Calculated properties

We ran hybrid DFT (HSE06) on Ni substituting for Si in TiSi2 (P3212) (1 in 18) and found that its DOS near EF (about ±0.4 eV) is 0.391 states/eV per atom. We ran DFT (LDA) on LaScI2Br2 (Pm) and found that its DOS near EF (about ±0.4 eV) is 0.735 states/eV per atom. When substitutional Li on the Pd site in intermetallic PdAl2 (Fm-3m) (1 out of 8) is calculated with HISS, the DOS near EF (about ±0.4 eV) is 0.324 states/eV per atom. When substitutional As on the Ge site in magnesium palladium aluminum germanide Mg3PdAl3Ge2 (P-62m) (doped with 8.33% arsenic) is calculated with hybrid DFT (HSE06), the DOS near EF (about ±0.4 eV) is 0.167 states/eV per atom. We ran DFT (PBEsol) on intermetallic Y2Ag2Mg2Ga (Cm) and found that its DOS near EF (about ±0.4 eV) is 0.636 states/eV per atom, its Hill shear modulus is 25.94 GPa, its polycrystalline Young's modulus (Hill) is 69.02 GPa, its highest Gamma-point phonon wavenumber of the calculated cell is 298.9 cm-1, its E_mix (ref. Y2Ag2Ga3 and Y2Ag2Mg3, both C2/m) is 7.657 meV atom⁻¹ and its VRH Poisson's ratio is 0.330. When Ti3CN2 (P21/m) is calculated with rev-vdW-DF2, the DOS near EF (about ±0.4 eV) is 0.365 states/eV per atom. When intermetallic VCo8 (I4/mmm) is calculated with r2SCAN+rVV10 (remark: doubtful), the DOS near EF (about ±0.4 eV) is 0.815 states/eV per atom, the spin polarisation near the Fermi level is -60.63 % and the highest spin moment of any atom is 1.762 μB. When a neutral native Cu interstitial in barium copper oxide BaCu2O3 (Cmmm) (36-atom supercell) is calculated with HISS, the DOS near EF (about ±0.4 eV) is 0.236 states/eV per atom. We ran r2SCAN+SOC on substitutional In on the Ag site in intermetallic Mg2Au2Ag (P4/mbm) (1 out of 8) and found that its DOS near EF (about ±0.4 eV) is 0.279 states/eV per atom. We ran DFT (PBEsol) on intermetallic Ga2Al (P4/mmm) and found that its DOS near EF (about ±0.4 eV) is 0.389 states/eV per atom. We ran DFT (r2SCAN) on substitutional Zn on the Co site (site 1 of 2) in C14 TaCo2 (1 out of 24) and found that its DOS near EF (about ±0.4 eV) is 1.192 states/eV per atom, its spin polarisation near the Fermi level is -13.89 %, its M_tot per cell is 36.93 μB and its highest spin moment of any atom is 1.676 μB. When intermetallic Pd18Tl2In25 (C2/m) (near pair) is calculated with DFT (PBEsol), the DOS near EF (about ±0.4 eV) is 0.276 states/eV per atom and the pairwise interaction energy ΔE_int (positive = repulsive) is -0.019 eV. We ran hybrid DFT (HSE06) on Bi substituting for Nb (site 3 of 3) in BaNb7O9 (P4/mmm) (1 in 14) and found that its DOS near EF (about ±0.4 eV) is 0.171 states/eV per atom. We ran hybrid DFT (HSE06) on B1 gallium monoarsenide and found that its DOS near EF (about ±0.4 eV) is 0.400 states/eV per atom. We ran DFT (PBEsol) on substitutional In on the Zn site in intermetallic Mg5Zn4 (I4/mmm) (1 out of 12) and found that its DOS near EF (about ±0.4 eV) is 0.351 states/eV per atom. When half-Heusler MgNiSb is calculated with SG4, the DOS near EF (about ±0.4 eV) is 0.466 states/eV per atom. When Sn substituting for Cr in AlB2-type CrB2 (P6/mmm) (25% Sn) is calculated with HSE12s, the DOS near EF (about ±0.4 eV) is 0.160 states/eV per atom, the spin polarisation near the Fermi level is -18.46 %, the M_tot per cell is 10.16 μB and the highest spin moment of any atom is 3.357 μB. We ran DFT (r2SCAN) on substitutional Ba on the Sc site in B1 scandium monosulphide (1 out of 16) and found that its DOS near EF (about ±0.4 eV) is 0.515 states/eV per atom. When V8Ga2C3N3 (P-3m1) is calculated with r2SCAN+rVV10, the DOS near EF (about ±0.4 eV) is 0.605 states/eV per atom. We ran DFT (r2SCAN) on AlInB4N2Sb4 (Cm) (remark: doubtful: the average over energy may be far from the value at the Fermi level itself, and can even change the other way) and found that its DOS near EF (about ±0.4 eV) is 0.086 states/eV per atom. We ran hybrid DFT (HSE06) on a neutral Ga vacancy (site 3 of 5) in Ba2CuGa7 (P4mm) (30-atom cell) and found that its DOS near EF (about ±0.4 eV) is 0.329 states/eV per atom. We ran optB86b-vdW on MoSi2-type Ti2Pd (I4/mmm) and found that its DOS near EF (about ±0.4 eV) is 0.797 states/eV per atom. When a neutral Pd vacancy in Zr2PdSb3 (P-4m2) (24-atom cell) is calculated with r2SCAN-L, the DOS near EF (about ±0.4 eV) is 0.509 states/eV per atom. When substitutional S on the C site in yttrium ruthenium silver carbide Y2RuAgC (P4/mmm) (1 out of 6) is calculated with DFT (r2SCAN), the DOS near EF (about ±0.4 eV) is 0.407 states/eV per atom. When intermetallic Sc3Pt2Al (Immm) is calculated with GAM, the DOS near EF (about ±0.4 eV) is 0.650 states/eV per atom. We ran DFT (PBEsol) on substitutional Al on the Ga site in calcium gallium phosphide Ca4GaP (P4/mmm) (doped with 25% aluminum) and found that its DOS near EF (about ±0.4 eV) is 0.515 states/eV per atom. When intermetallic Ti5VAu2 (P-4m2) is calculated with vdW-DF-C09, the DOS near EF (about ±0.4 eV) is 0.997 states/eV per atom. When substitutional Cl on the C site (site 3 of 4) in hafnium tantalum carbide HfTa5C6 (P4/mmm) (1 out of 24) is calculated with DFT (r2SCAN), the DOS near EF (about ±0.4 eV) is 0.281 states/eV per atom. When the potassium neptunium selenide KNp2Se6 (Immm) is calculated with GAM, the DOS near EF (about ±0.4 eV) is 1.097 states/eV per atom, the spin polarisation near the Fermi level is 90.03 % and the highest spin moment of any atom is 3.634 μB. When intermetallic Y7Rh3 (P63mc) is calculated with vdW-DF2, the DOS near EF (about ±0.4 eV) is 1.090 states/eV per atom. When a neutral Ni vacancy in ZrNi4P2 (P42/mnm) (28-atom cell) is calculated with hybrid DFT (HSE06), the DOS near EF (about ±0.4 eV) is 0.495 states/eV per atom. When a neutral W-on-Ti antisite in TiNbWAl (F-43m) (32-atom cell) is calculated with DFT (r2SCAN), the DOS near EF (about ±0.4 eV) is 0.727 states/eV per atom.